DFT results

K₃WO₃F₃ (I4mm, no. 107)
functional: r²SCAN+rVV10
crystallographic density D_x: 3.85 g/cm^3
decomposition energy (negative if stable): 67 meV per atom
cohesive energy of the solid: 4.96 eV per atom

CrO(OH) (Pnma)
functional: PBE
crystallographic density D_x: 4.27 g/cm^3
decomposition energy (negative if stable): 17 meV per atom
cohesive energy of the solid: 4.77 eV per atom
lab value: density = 4.47 g/cm³ (bracewellite, single crystal)

cubic antiperovskite Ca₃BiN
functional: r2SCAN
crystallographic density D_x: 4.89 g/cm^3
cohesive energy of the solid: 3.88 eV per atom

V₃Cr₂IrSi₂ (Pmm2, no. 25), without spin polarization
functional: r2SCAN
crystallographic density D_x: 8.49 g/cm^3
cohesive energy of the solid: 5.13 eV per atom
electronic DOS g(E_F): 0.584 per eV per atom

LiCr2F6 (P1)
functional: r²SCAN+U
crystallographic density D_x: 3.52 g/cm^3
decomposition energy (negative if stable): 30 meV per atom

CrVO4 (Cc)
functional: r²SCAN+rVV10
crystallographic density D_x: 4.71 g/cm^3
decomposition energy (negative if stable): 20 meV per atom
cohesive energy of the solid: 5.86 eV per atom

Bi2GaAlO6 (Cm)
functional: r²SCAN+rVV10
crystallographic density D_x: 8.28 g/cm^3
decomposition energy (negative if stable): 35 meV per atom
cohesive energy of the solid: 4.93 eV per atom

rock-salt scandium antimonide (Fm3̄m, no. 225), without spin polarization
functional: r2SCAN
crystallographic density D_x: 5.44 g/cm^3
cohesive energy of the solid: 4.41 eV per atom
electronic DOS g(E_F): 0.14 per eV per atom
lab value: ScSb (Fm-3m): cohesive energy = 774 kJ/mol (heats of formation)

Sn₂TaO₂F₅ (P1̄, no. 2), without spin polarization
functional: r²SCAN+rVV10
crystallographic density D_x: 5.45 g/cm^3
cohesive energy of the solid: 5.25 eV per atom

Li2Cu3SiP (Cmcm)
functional: r2SCAN
crystallographic density D_x: 4.45 g/cm^3
decomposition energy (negative if stable): 147 meV per atom
cohesive energy of the solid: 3.51 eV per atom
electronic DOS g(E_F): 0.29 per eV per atom

cesium tetrafluoroaluminate (I4₁/a, no. 88)
functional: PBE
crystallographic density D_x: 3.06 g/cm^3
decomposition energy (negative if stable): 16 meV per atom
cohesive energy of the solid: 4.79 eV per atom

CaCo2Ni3P3 (Cmcm)
functional: r2SCAN
crystallographic density D_x: 6.17 g/cm^3
decomposition energy (negative if stable): -12 meV per atom
cohesive energy of the solid: 4.69 eV per atom
electronic DOS g(E_F): 0.36 per eV per atom

Na₂PdTe (P3̄m1, no. 164)
functional: r²SCAN+rVV10
crystallographic density D_x: 4.26 g/cm^3
decomposition energy (negative if stable): 219 meV per atom
cohesive energy of the solid: 2.91 eV per atom

2H-barium cobaltite
functional: r2SCAN
crystallographic density D_x: 6.22 g/cm^3
cohesive energy of the solid: 5.11 eV per atom
electronic DOS g(E_F): 0.495 per eV per atom
lab value: density = 6.1 g/cm³ (BaNiO3 type)

Co₃InC (Pm3̄m, no. 221)
functional: PBE
crystallographic density D_x: 8.96 g/cm^3
decomposition energy (negative if stable): 19 meV per atom
cohesive energy of the solid: 5.03 eV per atom
electronic DOS g(E_F): 0.41 per eV per atom

Li2MnCl4 (C2/m)
functional: r2SCAN
crystallographic density D_x: 2.51 g/cm^3
decomposition energy (negative if stable): 30 meV per atom
cohesive energy of the solid: 3.50 eV per atom